Computed values

At the MACE-MPA-0 (machine-learned potential) level, VN [P6₃mc, hexagonal] (pressurized to 9 GPa) shows a H − H_B1 of 237.5 meV/atom.